formula; symmetry; system; method; remark; result; expt.
cubic CuSn2; Fm-3m; -; HSE06; -; cell volume per atom 22.4 Å^3/atom; -
orthorhombic ordered Sr0.75Ba0.25S; Cmmm; -; r²SCAN; -; "mass per unit volume 3.779 g/cm3; mean NN distance 3.045 angstrom; a-axis lattice constant 8.698 angstrom; b-axis lattice constant 12.29 angstrom; lattice parameter c 4.343 angstrom; mean distance between the barium site and the 6 closest atoms 3.131 angstrom"; -
orthorhombic CdBe3S3Se; Pmm2; ε_[100] = -1.5%, uniaxial; DD-RSH-CAM; -; theoretical energy band gap 4.08 eV; -
monoclinic ordered Sn0.5Ge0.25Si0.25; C2; ε_[100] = +2.4%, uniaxial; r²SCAN; -; cell volume per atom 28.0 Å^3/atom; -
rhombohedral ordered Ga0.6Al0.4P0.4Sb0.6; R3m; -; PBEsol; -; formation energy per atom -0.22 eV atom⁻¹; -
orthorhombic VPd2; Immm; ε_[001] = -0.8%, uniaxial; HSE12s; -; "density of electronic states g(E) within roughly 0.2 eV on either side of the Fermi level 0.620 states/eV per atom; avg. Fermi velocity v_F 5.434 10⁵ m/s; strain energy 0.249 meV per atom; uniaxial stress (tension positive) -0.990 GPa"; -
Nb3Mo2; I4/mmm; -; r²SCAN; -; "density of electronic states g(E) within roughly 0.2 eV on either side of the Fermi level 0.761 states/eV per atom; directionally averaged bare plasma frequency 7.438 eV; intraband plasma energy for polarisation parallel to the basal plane 7.848 eV; unscreened plasma frequency along c 6.541 eV; ⟨ρλ⟩ (orientational average) 7.018 10⁻¹⁶ Ω m²; in-plane ρλ product 6.329 10⁻¹⁶ Ω m²"; -
tetragonal AgCuCdSiTe4; I-4; -; PBEsol; -; minimum optical phonon frequency ω_min at the Γ point (imaginary modes negative) 33.19 cm⁻¹; -
tetragonal HfPt2Zn; P4/mmm; -; PBEsol; -; minimum optical phonon frequency ω_min at the Γ point (imaginary modes negative) 60.56 cm⁻¹; -
tetragonal CaLuS2; P4/mmm; using the CaLaS2 cell parameters; LAK; -; "density of electronic states g(E) within roughly 0.2 eV on either side of the Fermi level 0.344 states/eV per atom; avg. Fermi velocity v_F 6.801 10⁵ m/s"; -
monoclinic AsNO; Cc; -; AFQMC; -; cohesion energy 3.778 eV atom⁻¹; -
YTi3B8; P6/mmm; -; r²SCAN; -; "mass per unit volume 4.675 g/cm3; mean NN distance 1.976 angstrom; a-axis lattice constant 6.200 angstrom; lattice parameter c 3.404 angstrom; average distance from Y to its 12 nearest neighbors 2.513 angstrom; average distance from Ti to its 12 nearest neighbors 2.456 angstrom"; -
monoclinic ordered Sb2Se2Te0.5S0.5; P2/m; -1.5% biaxial (001) strain at constant perpendicular cell length; MACE-MPA-0+D3(BJ) (machine-learned potential); -; minimum optical phonon frequency ω_min at the Γ point (imaginary modes negative) 48.06 cm⁻¹; -
trigonal GaAlNP; P3m1; -; AM05; doubtful: it includes the strain energy of another functional's geometry; formation energy per atom -0.46 eV atom⁻¹; -
tetragonal AgAlSiO4; I-4; -; PBEsol; -; "elastic constant C33 102.7 GPa; elastic constant C44 38.59 GPa; Poisson's ratio (Hill) 0.321; longitudinal wave velocity of the polycrystalline aggregate 5.489 km s⁻¹; isotropic aggregate V_S 2.817 km s⁻¹; θ_D from elastic constants 396.8 K"; -
L12 CoPd3; -; -; WC; -; net magnetic moment μ 0.79 μB/atom; CoPd3 (phase not stated): saturation moment per atom 0.84 μB
monoclinic PdAuZn; Cm; -2.25% biaxial (001) strain at constant perpendicular cell length; HSEsol; -; theoretical energy band gap 0.00 eV; -
monoclinic Ti2MoC; C2/m; -; PBEsol; -; formation energy per atom -0.44 eV atom⁻¹; -
cubic CaInLaGa; F-43m; -; PBEsol; -; resistivity ρ at 300 K 46.8 μΩ·cm; -
CoN; F-43m; at 9 GPa; vdW-DF; -; theoretical energy band gap 0.00 eV; -
Sc2HfTe4; Cmmm; -; PBEsol; -; minimum optical phonon frequency ω_min at the Γ point (imaginary modes negative) 29.59 cm⁻¹; -
K2NiF4-type Rb2MgF4; I4/mmm; ε_[100] = +1%, uniaxial; MACE-MPA-0 (machine-learned potential); without LO-TO splitting; maximum zone-center phonon frequency (no LO-TO splitting) 406 cm⁻¹; -
CaAg2TiS4; I-4; -; PBEsol; -; cell volume per atom 23.6 Å^3/atom; -
Al4N3P; Pmm2; -; r²SCAN; without LO-TO splitting; maximum zone-center phonon frequency (no LO-TO splitting) 697 cm⁻¹; -
Zr2Cd; I4/mmm; -; HSE06; -; minimum optical phonon frequency ω_min at the Γ point (imaginary modes negative) 95.01 cm⁻¹; -
rhombohedral ordered Ge0.3Si0.7; R3m; (0001) biaxial strain, ε = +0.75%; HSE06; -; minimum optical phonon frequency ω_min at the Γ point (imaginary modes negative) 66.57 cm⁻¹; -
tetragonal MgTl2SiTe4; I-42m; -; PBEsol; without LO-TO splitting; maximum zone-center phonon frequency (no LO-TO splitting) 334 cm⁻¹; -
hexagonal TiBiS2; P-6m2; using the TiBiSe2 cell parameters; PET-OMat-S (machine-learned potential); without LO-TO splitting; maximum zone-center phonon frequency (no LO-TO splitting) 335 cm⁻¹; -
trigonal BeZnSeTe; P3m1; -; PET-OMat-S (machine-learned potential); -; "shear modulus (VRH average) 31.18 GPa; Young's modulus (Voigt–Reuss–Hill average) 78.69 GPa; elastic constant C11 99.23 GPa; elastic constant C12 36.57 GPa; elastic constant C13 25.32 GPa; elastic constant C33 123.2 GPa"; -
cubic ordered Hf0.5Zr0.5Mo2; F-43m; -; LDA; -; formation energy per atom -0.14 eV atom⁻¹; -
monoclinic NiCo4Pd; P2/m; -; r²SCAN; -; formation energy per atom 0.04 eV atom⁻¹; -
rhombohedral MgYScHfO6; R3; (0001) biaxial strain, ε = -1.2%; PBEsol; -; cell volume per atom 11.9 Å^3/atom; -